## low-cristobalite SiO2(101) carrying 4.9 single (Q³) SiOH groups per 100 Å², reaction O-GaMe2* + AcOH → O-GaMe(OAc)* + CH4 (co-reactant's ligand exchange; following O-H* + GaMe3 → O-GaMe2* + CH4; the grafted Ga is bonded to one O and one OH of the surface), 1.63 nm² cell
transition-state theory on RPBE//r2SCAN+rVV10 results
remark: r2SCAN+rVV10 missed its lab check on barriers
log10 of the rate of crossing the barrier in s⁻¹ (from the gas at 1 Torr, per free site, 100 °C): -4.3
log10 of the rate of crossing the barrier in s⁻¹ (from the gas at 1 Torr, per free site, 200 °C): -3.4
log10 of the rate of crossing the barrier in s⁻¹ (from the gas at 1 Torr, per free site, 300 °C): -2.7
log10 of the rate of crossing the barrier in s⁻¹ (from the gas at 1 Torr, per free site, 400 °C): -2.2
log10 of the rate constant of crossing the barrier in s⁻¹ (from the adsorbed state, 100 °C): 3.0
log10 of the rate constant of crossing the barrier in s⁻¹ (from the adsorbed state, 200 °C): 5.0

## reaction Mo((CH3)3CN)2Cl2* → Mo((CH3)3CN)2Cl* + Cl* on Mo(110) precovered with 6.8 Cl per nm², 1.75 nm² cell
RPBE//rev-vdW-DF2 results
remark: a ligand has nearly left the adsorbed molecule; an earlier saddle may be higher; the reactant is unbound in this method, so this means little
activation barrier from the adsorbed reactant: 0.21 eV

## a-InGaZnO (In:Ga:Zn = 1:1:4), O atom (bonded to 1 In and 3 Zn at 1.97 to 2.14 Å), defect-free, quenched sample 6
HSE06 on r2SCAN geometries results
remark: such values missed their lab check; a learned potential made the glass
quadrupole coupling C_Q of ¹⁷O: -2.20 MHz

## initially bare 4H-SiC(11-20), after adsorbing 11.2 HF per nm², reaction HF(g) → HF(surface, split or whole), 1.07 nm² cell
HSE06//r2SCAN+rVV10 results
remark: r2SCAN+rVV10 missed its lab check on metals; a rebuilt layer, which a real surface needn't reach
mean reaction energy (from zero up to this coverage): -2.95 eV
mean reaction energy (from 7.5 per nm² up to this coverage): -1.12 eV

## zinc blende BN, carbon–carbon complex (C_B–C_B), in its lowest form at each charge
DD-r2SCAN results
remark: not checked against measurements
lowest principal value of the elastic dipole (positive if it expands the crystal) (charge 0): -6.0 eV
middle principal value of the elastic dipole (positive if it expands the crystal) (charge 0): 12.1 eV
highest principal value of the elastic dipole (positive if it expands the crystal) (charge 0): 12.8 eV

## wurtzite GaN, lithium–scandium complex (Li_Ga–Sc_Ga), net spin 1 μB at charge -1 and 0 μB at charge -2
DFT (r2SCAN) results
remark: such energies were too low in their lab check
vertical emission energy if radiative (electron capture at charge -1): 1.19 eV
vertical photoionization energy (hole release from charge -1): 1.18 eV

## melt-quenched amorphous InGaZnO4 (quench rate 270 K/ps), In atom (bonded to 5 O; 3.24 Å from the defect) at an O vacancy with one H 2.1 Å away (charge -1; as H on metal; the missing O was bonded to 1 Ga and 3 Zn; the metals nearest to the vacant site are Ga at 1.7 Å, Zn at 1.8 Å, Zn at 2.0 Å, Zn at 2.6 Å and Zn at 2.7 Å)
DFT (r2SCAN) results
remark: such values missed their lab check, which had only other elements; a learned potential made the glass; it may ionize in a larger cell; metals trap two of the electrons, and in HSE06 such forms are almost never as stable as charge +1; includes a lasting rearrangement of the glass
quadrupole coupling C_Q of ¹¹⁵In: -141 MHz
field-gradient asymmetry η: 0.52

## lone W adatom on two epitaxial Ru monolayers strained to the in-plane lattice of the underlying Cu(111)
r2SCAN+rVV10 results
remark: this method missed its lab check on metal adatoms; the adatom is partly embedded, or the surface buckles under it; probably depends on the cell's size; the slab's magnetism may be an artefact; the added element's arrangement is assumed
adsorption energy from the free atom (negative if bound): -8.761 eV

## wurtzite AlN, calcium–scandium complex (Ca_Al–Sc_Al), charge +1, spin 1, about Cs symmetry, nucleus: Sc with 4 N at 2.02 to 2.08 Å, part of the defect, 4.7 Å from the atom with the most spin
PBEsol on HSE06 geometries results
remark: not checked against measurements
quadrupole coupling eQVzz/h of ⁴⁵Sc: -12.6 MHz

## ordered Hf0.5Zr0.5O2 (space group Pc, No. 7), gold incorporated on the hafnium sublattice (Au_Hf), net spin 0 μB at charge -1 and 1 μB at charge -2
hybrid DFT (HSE06) results
mass-weighted displacement ΔQ between the charge states (-1/-2): 2.02 amu^½ Å
largest displacement of an atom between the charge states (-1/-2): 0.17 Å

## monoclinic HfO2 (space group P21/c), N on O's site next to Sc on Hf's site, charge +1, spin 1/2, on the O site with 3 Hf at a mean 2.08 Å, about C1 symmetry
r2SCAN on HSE06 geometries results
net spin on all the Hf atoms: 0.01 electrons
net spin on all the N atoms: 0.78 electrons
net spin on all the O atoms: 0.21 electrons
net spin on all the Sc atoms: -0.01 electrons

## the aqueous cleavage of the Ge-Ge bond of GeH2(OH)-GeH3 (a cluster model of germanium) by HF with H3O⁺, 3 further explicit waters, etchant at 1 mol/L, its parts already together, direct path with no adduct
ωB97M-V/SMD//B3LYP-D4 results
remark: this method missed its lab check
Gibbs energy of the reactant complex relative to the separated reactants (25 °C): 16.5 kJ/mol
Gibbs energy of the transition state relative to the separated reactants (Ge-F forms, Ge-Ge breaks and 3 H transfers, 25 °C): 153.9 kJ/mol
Gibbs energy of the product complex relative to the separated reactants (25 °C): -4.5 kJ/mol

## Hf0.5Zr0.5O2:Be (Pca2₁, 3.12% cation-site substitution, 1.56% of O sites vacant for charge balance), (111) film at 0% biaxial strain, one quasi-random Zr16Hf15BeO63 cell, uniform polarization reversal with the polar and spacer layers swapping roles
r2SCAN+rVV10 results
volume per cation site (at the transition state): 33.52 Å³
calculated band gap (at the transition state): 4.49 eV

## gas-phase ion-pair formation e⁻ + Me2NNH2 → NMe2⁺ (rearranged) + NH2⁻ + e⁻, parent molecule: 1,1-dimethylhydrazine
ωB97M-V//ωB97X-D3(BJ) results
remark: not checked against measurements
thermochemical threshold energy at 0 K: 7.68 eV

## ligand exchange [Au(C3H4N2)(H2O)]⁺ + C3H4N2 → [Au(C3H4N2)2]⁺ + H2O in water, ligand, in any protonation state: imidazole
DLPNO-CCSD(T)/CBS//B3LYP-D4 plus ωB97M-V/SMD solvation with no outer waters results
remark: the same calculation in ωB97M-V/SMD missed its lab check; the method's mean absolute error on like measurements is 9.5 log units
log10 of the binding constant at 25 °C: 12.3

## gaseous SnH2Br2, name: dibromodihydridotin
binary-encounter-Bethe (BEB) theory on G0W0 levels//ωB97X-D3(BJ) results
remark: not checked against measurements
total electron-impact ionization cross section at 12 eV: 0.598 Å²
total electron-impact ionization cross section at 15 eV: 2.95 Å²
total electron-impact ionization cross section at 20 eV: 6.52 Å²
total electron-impact ionization cross section at 30 eV: 10.7 Å²
total electron-impact ionization cross section at 50 eV: 13.2 Å²
total electron-impact ionization cross section at 70 eV: 13.2 Å²